Computed values

1. amorphous Ga2O3, Ga atom (bonded to 5 O; 2.38 Å from the defect) at interstitial H (charge -1; as a hydroxyl; nearest metals Ga at 2.3 Å, Ga at 2.3 Å, Ga at 2.4 Å, Ga at 2.5 Å and Ga at 2.9 Å): r²SCAN (remark: such values missed their lab check; a learned potential made the glass; metals trap two of the electrons; includes a lasting rearrangement of the glass) C_Q(⁷¹Ga) -16.8 MHz, asymmetry parameter η of the electric field gradient tensor 0.39
2. gaseous Zr(NMe2)2, name: bis(dimethylamido)zirconium: CCSD(T)//ωB97X-D3(BJ) (remark: not checked against measurements) VDE (anion) 0.64 eV
3. amorphous In-Ga-Zn oxide (In:Ga:Zn = 5:1:6), O atom (bonded to 2 In, 1 Ga and 1 Zn; 2.50 Å from the defect) at an O vacancy (charge +2; the missing O was bonded to 3 In and 1 Ga; nearest metals In at 2.4 Å, In at 2.5 Å, Ga at 2.6 Å, In at 2.8 Å and Zn at 3.4 Å): r²SCAN (remark: not checked against measurements; a learned potential made the glass; without the cell's charged background, about 0.2 eV higher per unit of positive charge; with the core hole its sign may differ) initial-state O 1s core-level shift (CLS) from the mean O binding energy in the defect-free film 0.41 eV, defect-induced initial-state shift in the O 1s binding energy of the same atom 0.45 eV
4. amorphous Ga-Zn mixed oxide with a molar Ga-to-Zn ratio of 1:5, Zn atom (bonded to 4 O at 1.98 to 2.08 Å), defect-free, melt-quenched sample 6: LAK on r2SCAN geometries (remark: such values missed their lab check; a learned potential made the glass) ⁶⁷Zn quadrupole coupling constant (C_Q) -14.1 MHz
5. w-AlN, substitutional Ca impurity at the Al site adjacent to a substitutional C impurity at the N site, charge +4, C1 symmetry, local vibrational mode: the only one, mainly a stretch of N-C: PBEsol at r2SCAN's lattice harmonic frequency 2076 cm^-1
6. HfSiO4 (I41/amd), Fe on Hf's site, charge 0, spin 3, about C1 symmetry, nucleus: O with 1 Si at 1.64 Å, 1 Fe at 2.11 Å and 1 Hf at 2.24 Å, 2.11 Å from the atom with the most spin: HSE (remark: the ground state is unsure) isotropic ¹⁷O HFCC -11.4 MHz, ¹⁷O anisotropic hfi parameter (A∥ − a)/2 -1.36 MHz, ¹⁷O quadrupole coupling constant 4.07 MHz, ηQ 0.67, integrated spin magnetization in the atom's Voronoi volume 0.090 electrons, s contribution to the site's PAW-sphere spin magnetisation 0.008 electrons
7. Si–O bond cleavage in the silicon oxynitride cluster model Si(OSiH3)2(NH2)-OSiH3 by H3PO4 in aqueous solution, associative pathway, 3 additional explicit waters, etchant concentration 1 mol/L: LC-ωPBE-D3(BJ)/SMD//B3LYP-D4 (remark: this method missed its lab check; the change with temperature is unreliable; probably overstates the barrier, as another protonated group would leave first; rough, as its top isn't a saddle) log10(k_Eyring/s⁻¹) per bond at 80 °C with 1 mol/L etchant 5.3
8. the aqueous cleavage of the Si-H bond of SiF3-H by HF2⁻ with NH4⁺, 3 further explicit waters, etchant at 1 mol/L, its parts already together, associative path: ωB97M-V/C-PCM//B3LYP-D4 (remark: this method missed its lab check) G_rel of the reactant complex (RC) at 25 °C, with the infinitely separated reactants set to zero 31.7 kJ mol⁻¹, free energy of intermediate 1 (adduct) at 25 °C with respect to the separated reactants 15.1 kJ mol⁻¹, G_rel(TS2) at 25 °C (Si–F bond making, isolated reactants = 0) 24.1 kJ mol⁻¹, relative Gibbs energy of the adduct INT2 (25 °C, separated reactants as zero) 6.8 kJ mol⁻¹, Gibbs free energy change for forming the third intermediate (adduct) from the isolated reactants at 25 °C -16.4 kJ mol⁻¹, Gibbs energy of TS4 with respect to the separated reactants at 25 °C, step with Si-F bond formation and H transfer 9.3 kJ mol⁻¹
9. gaseous Fe(CO)4(PMe3), name: tetracarbonyl(trimethylphosphine)iron: ωB97M-V//ωB97X-D3(BJ) (remark: not checked against measurements) anion VDE (anion is a weakly bound complex of fragments) 2.82 eV
10. amorphous In-Ga mixed oxide with a molar In-to-Ga ratio of 3:1, O atom (bonded to 2 In and 1 Ga; 3.92 Å from the defect) at interstitial H (charge +1; as a hydroxyl; nearest metals In at 2.5 Å, In at 2.7 Å, In at 2.9 Å, In at 3.2 Å and In at 3.3 Å): HSE06 on r2SCAN geometries (remark: such values missed their lab check; a learned potential made the glass) nuclear quadrupole coupling constant C_Q of ¹⁷O 6.36 MHz
11. Si0.5Ge0.5(100)-(2×1), with one H on each dimer atom, etch step H2O2(g) → H2O (near the surface, with no covalent bond to it) + O (on a further Si and a further Si), with the surface's Si-Si parted (the first reaction of H2O2 near the Si-Ge back bond of (*Ge)2(*GeH)SiH), near the site: one Ge that starts bonded to Si at 2.39, Si at 2.40, Si at 2.44 and Ge at 2.45 Å, 1.22 nm² cell: rev-vdW-DF2//r2SCAN+rVV10 (remark: r2SCAN+rVV10 missed its lab check on barriers; another bond may react more easily; one random arrangement of the alloy) E_act (adsorbed reactants → TS) 0.55 eV, transition-state energy minus the sum of the isolated reactant energies 0.27 eV, backward activation energy Ea,b 4.93 eV, overall energy barrier (largest rise from any state to a later one) 0.55 eV
12. AlSb (space group F-43m) doped with Be to 1.1×10²¹ cm⁻³ (6.25% substitution of Al), neutral dopants in a periodic supercell, lattice constants fixed at the undoped r2SCAN+rVV10 values, without SOC: LAK on r2SCAN geometries (remark: not checked against measurements) VBM position above EF in the charged, jellium-compensated undoped cell with the same hole count 0.280 eV
13. the reaction SiH4* → SiH3* + H* on Ru(10-15) precovered with 8.9 O per nm², 1.35 nm² cell: RPBE//rev-vdW-DF2 (remark: not checked against measurements; the layer rearranges into a higher form than its reference, and a lower one may exist; it may split as it lands; the search may have missed a lower arrangement of the layer) energy change of the surface reaction, each species adsorbed on its own -0.50 eV
14. reaction MoI2* + H* → MoI* + HI* on Si-terminated Mo5Si3(110): RPBE//rev-vdW-DF2 (remark: this method puts whole depositions too far uphill) energy change of the surface reaction, each species adsorbed on its own 2.47 eV
15. monoclinic Hf0.5Zr0.5O2 (P21/c) alloyed with Ba and W at 3.12% and 3.12% of the metal sites, respectively, cell and ions relaxed to zero stress, single Hf15Zr15BaWO64 SQS cell: GGA-PBEsol (remark: not checked against measurements) total energy relative to the ferroelectric orthorhombic phase (Pca21) -42.8 meV per formula unit
16. the transition state of the gas-phase ligand exchange Hf(CH3O)4 + SiH3N(CH3)2 → Hf(N(CH3)2)(CH3O)3 + SiH3OCH3, singlet path: ωB97X-D3(BJ) breaking hafnium–oxygen bond distance 3.60 Å, Mayer bond index of the breaking Hf···O bond 0.00, breaking silicon–nitrogen bond distance 2.85 Å, Mayer bond index of the breaking Si···N bond 0.09, length of the forming Hf–N bond 2.07 Å, Mayer bond index for the forming Hf-N bond 0.86
17. TiCp2 adsorbed on Si/Ti-terminated C54-TiSi2(131) (axes a < b < c): optB88-vdW//rev-vdW-DF2 (remark: the same calculation in rev-vdW-DF2 missed its lab check; an adsorbate's ring lies on the surface, and has nearly left its metal) E_f [reference phases: Ti(s), CH4(g), H2(g)] 7.36 eV
18. a-InGaZnO (In:Ga:Zn = 2:1:3), Zn atom (bonded to 4 O; 3.91 Å from the defect) at interstitial H (charge -1; as H on metal; nearest metals Zn at 1.6 Å, In at 1.9 Å, Zn at 2.4 Å, Zn at 2.5 Å and Ga at 2.9 Å): HSE06 on r2SCAN geometries (remark: such values missed their lab check; a learned potential made the glass; usually not the lowest form at this charge) ⁶⁷Zn quadrupole coupling constant (C_Q) -14.0 MHz
19. a-InGaZnO (In:Ga:Zn = 1:3:6), Zn atom (bonded to 5 O; 2.70 Å from the defect) at interstitial H (charge -1; as a hydroxyl; nearest metals Zn at 2.6 Å, Zn at 2.6 Å, Zn at 2.6 Å, Ga at 2.7 Å and Zn at 2.7 Å): r²SCAN (remark: such values missed their lab check; a learned potential made the glass; metals trap two of the electrons, and in HSE06 such forms are almost never as stable as charge +1; includes a lasting rearrangement of the glass) ⁶⁷Zn quadrupole coupling constant (C_Q) -14.1 MHz, asymmetry parameter η of the electric field gradient tensor 0.48
20. beta-N4Si3, substitutional Al impurity at the Si site adjacent to a substitutional Al impurity at the Si site, charge -1, spin 1/2, about Cs symmetry, nucleus: Si with 4 N at 1.69 to 1.75 Å, 3.43 Å from the atom with the most spin, mean of 4 alike: r2SCAN on HSE06 geometries (remark: the isotropic part lacks core polarization) ²⁹Si isotropic hf coupling (Axx + Ayy + Azz)/3 4.00 MHz, ²⁹Si anisotropic hyperfine parameter b (with A∥ = a + 2b) -0.47 MHz
21. one added water molecule (whole or as two hydroxyls) in amorphous Ga-Zn oxide (Ga:Zn = 5:1), Fermi level at the conduction band minimum, against water vapour: DD-PBE0 (remark: a learned potential made the glass; not checked against measurements, and a related check on crystals missed; without dispersion) standard deviation of the hydroxyl-pair formation energy over sites neighbouring voids, charge 0 0.38 eV, standard deviation over near-void sites of the q = 0 formation energy, molecularly incorporated 0.43 eV
22. cubic O3Sc2 (Ia-3), substitutional La impurity at the Sc site, Wyckoff 8a site, 6-fold coordinated by O, mean neighbour distance 2.12 Å: r²SCAN Bader charge on La for defect charge state q = +2 2.11 e
23. reaction Cu(P(CH3)3)(Cp)* → Cu(Cp)* + P(CH3)3* on Al-terminated θ-CuAl2(001) precovered with 15.9 Al per nm², slab area 1.83 × 10⁻¹⁴ cm² per cell: harmonic transition-state theory on optB88-vdW//rev-vdW-DF2 (remark: the same calculation in rev-vdW-DF2 missed its lab check on clean surfaces' barriers; may be too fast, as any rise to the separated fragments isn't counted) log10 of the fraction of gas-phase collisions with the surface that lead to reaction at 300 °C 0.0
24. diamond cubic Si (Fd-3m), Te at a substitutional site adjacent to Au at a substitutional site, lowest-energy structure taken separately for each charge: HSE (remark: the spin is unsure) relaxation volume at charge +1, Fermi level at the top of the valence band 15.8 Å3, V_rel (q = +1, EF = CBM) 13.0 Å3, minimum dE_f/dε over defect orientations for biaxial tensile strain in the (001) plane, q = +1, EF at the VBM -213 meV/%, largest (most positive) strain derivative of the formation energy among defect orientations, (001) biaxial tension, charge state +1, Fermi level at the valence band maximum -76 meV/%, strain derivative of the defect formation energy for uniaxial stress along [110] (tensile strain positive), charge state +1, EF at the VBM, minimum over defect orientations -135 meV/%, maximum strain derivative of the defect formation energy over orientations, uniaxial tension along [110], charge state +1, Fermi level at the VBM 17 meV/%
25. P substituting for Ru in amorphous Ru72B28, unweighted average over sites: r²SCAN (remark: not checked against measurements; a learned potential made the glass; some hops end in hardly any well; only 2 sites gave a value; sites were chosen for an easy hop of the host's atom) vacancy exchange barrier with a neighboring Ru vacancy 0.96 eV
26. cubic AsB, substitutional Er impurity at the B site, μi = μi(pure element) for every species: r2SCAN with HSE06 band edges (remark: not converged with the cell's size; the guest's 4f shell is frozen; not checked against measurements) defect formation enthalpy with the Fermi energy at midgap 3.78 eV, favoured charge state with the Fermi energy at the middle of the band gap 0.00 e
27. hydroxylated α-cristobalite SiO2(101) (4.9 OH/nm², single silanols), etch step (*O)3SiF + H2O(g) → (*O)2SiF(OH) + *OH (H2O breaking the Si-O back bond; biaxially strained by +2%), simulation box with 1.70 nm² in-plane area: rev-vdW-DF2//r2SCAN+rVV10 (remark: r2SCAN+rVV10 missed its lab check on barriers; a higher saddle may lie on the way) E_act (adsorbed reactants → TS) 1.58 eV, transition-state energy minus the sum of the isolated reactant energies 0.92 eV, backward activation energy Ea,b 0.58 eV
28. water attack on the B–O bond of the [BF3–OSiH3]⁻ cluster (BSG model) in aqueous solution, 3 additional explicit water molecules, pure water, direct pathway without an adduct: B3LYP-D4/C-PCM (remark: this method missed its lab check) free-energy increase ΔG at 25 °C between the two states identified by ωB97M-V as setting the barrier 163.7 kJ mol⁻¹
29. La_Ti defect in an a-HfO2/a-SiO2 stack between TiN(001) electrodes with 1.7 surplus O/nm², site 0.6 Å from the electrode's outer plane (interface 1, amorphous HfO2), 5 N + 1 O neighbours, 8.6×10¹³ /cm²: HSE (remark: one site in one model) Bader partial charge of La 1.85 e
30. Ir(EtCp)(chd) adsorbed on Ir(211) precovered with 7.7 NH per nm², 1.82 nm² cell, chd: 1,3-cyclohexadiene: rev-vdW-DF2 (remark: this method missed its lab check on clean surfaces; an adsorbate's ring lies on the surface, and has nearly left its metal) chemisorption or physisorption energy (negative if bound) -1.94 eV
31. Al2Pt (Fm-3m), fluorite, sheared on the (111) plane in the [1-10] direction, all other stresses relaxed to zero: GGA-PBEsol (remark: past the first instability in r2SCAN) true shear stress at a shear strain of 10.5% 2.91 GPa, true shear stress at a shear strain of 11.3% 2.96 GPa, true shear stress at a shear strain of 12.2% 2.90 GPa, true shear stress at a shear strain of 14% 2.50 GPa
32. cubic zinc-blende BeO with 4.17% of the cations substituted by Zn, cell and ions relaxed to zero stress, single Be46Zn2O48 SQS cell: r2SCAN+rVV10 cell volume divided by the number of cation sites 13.98 Å3